YCO3F (P-62m) | r2SCAN-L | mean atomic volume: 10.8 A^3/atom
Ca2CuAuN (P4/mmm) | r2SCAN+rVV10 | mean atomic volume: 18.1 A^3/atom